DD-RSH-CAM run on RhBaO6I (P312), neutral H interstitial, 27-atom supercell finished: calculated gap between filled and empty levels = 2.687 eV, net spin moment of the cell = 1 μB, largest spin moment on one atom = 0.212 μB
CAM-B3LYP run on BiO2 (P-1), Ir substituting for Bi (6-fold site), 1 in 12 finished: calculated gap between filled and empty levels = 3.675 eV, net spin moment of the cell = 2 μB, largest spin moment on one atom = 1.069 μB
PBEsol run on scheelite-type scandium vanadate (I41/a), substitutional Cd impurity at the vanadium site, site fraction 1/4 finished: calculated gap between filled and empty levels = 0.706 eV
N12 run on BiTl2AsTe4 (P2/m), substitutional Si impurity at the As site, site fraction 1/4 finished: calculated gap between filled and empty levels = 0.000 eV
PBE0 run on MgTaRuIr (F-43m), neutral Ta-on-Ru antisite, 32-atom cell (remark: doubtful: the moment doesn't fit the electron count, so bands are partly filled on this k-mesh) finished: calculated gap between filled and empty levels = 0.000 eV, net spin moment of the cell = 0.750 μB, largest spin moment on one atom = 0.413 μB
HSE06 run on Zr3Lu4O12 (P-1), neutral Zr vacancy (site 1 of 2), 38-atom supercell finished: calculated gap between filled and empty levels = 2.071 eV
HSE06 run on BaCuSi2O6 (Han purple) (I4/mmm), neutral H interstitial, 40-atom supercell finished: calculated gap between filled and empty levels = 2.453 eV, net spin moment of the cell = 5 μB, largest spin moment on one atom = 0.913 μB
SOGGA run on Sb2Se (P-3m1), neutral interstitial Se, 36-atom supercell finished: calculated gap between filled and empty levels = 0.000 eV
optB86b-vdW run on Ge2Sb4SeTe7 (Pm), Bi substituting for Sb (site 3 of 4), 1 in 8 finished: calculated gap between filled and empty levels = 0.129 eV
r²SCAN run on CdIn2Se4 (cadmium indium selenide) (I41/amd), substitutional Pb impurity at the In site, site fraction 1/8 finished: calculated gap between filled and empty levels = 0.000 eV
vdW-DF3-opt2 run on Al4InN2P3 (R3m), substitutional As impurity at the P site (site 2 of 3), doped with 16.7% arsenic finished: calculated gap between filled and empty levels = 0.000 eV
PBEsol run on SnCs2Sb2 (C2/c), substitutional Se impurity at the Sb site, site fraction 1/12 finished: calculated gap between filled and empty levels = 0.042 eV
PBEsol run on GeSi2 (P-3m1), substitutional P impurity at the Ge site (next to 4 Ge), site fraction 1/16 finished: calculated gap between filled and empty levels = 0.000 eV
PBEsol run on Al8P2As3Sb3 (Cm), neutral As vacancy (site 2 of 3), 32-atom supercell finished: calculated gap between filled and empty levels = 0.000 eV
PBEsol run on In4TeS3 (Pm), substitutional Ge impurity at the In site (site 3 of 4), doped with 12.5% germanium finished: calculated gap between filled and empty levels = 0.000 eV
PBEsol run on MgMnCr4Se8 (I-4m2), Cd substituting for Cr, 1 in 8 finished: calculated gap between filled and empty levels = 0.000 eV
HSEsol run on Al6C3N2 (R-3m), substitutional Re impurity at the Al site (next to 1 N), site fraction 1/24 finished: calculated gap between filled and empty levels = 0.000 eV
r²SCAN+rVV10 run on GaInSb2 (P3m1) finished: calculated gap between filled and empty levels = 0.000 eV
BEEF-vdW run on Mo3VSeTe7 (P3m1) finished: calculated gap between filled and empty levels = 0.025 eV
rev-vdW-DF2 run on Sb2AsS2 (C2/m) finished: calculated gap between filled and empty levels = 0.128 eV
HSE06 run on Ga6InP3Sb4 (Cm) finished: calculated gap between filled and empty levels = 0.049 eV
r²SCAN run on GeSi5 (Cc), neutral Si vacancy (site 2 of 5), 72-atom cell (remark: doubtful: the moment doesn't fit the electron count, so bands are partly filled on this k-mesh) finished: calculated gap between filled and empty levels = 0.000 eV
LDA run on Al3Ga5As4Sb4 (Cm) finished: calculated gap between filled and empty levels = 0.022 eV
r²SCAN run on Cd2GeAs4 (Pnma), Pb substituting for Cd, 1 in 8 finished: calculated gap between filled and empty levels = 0.134 eV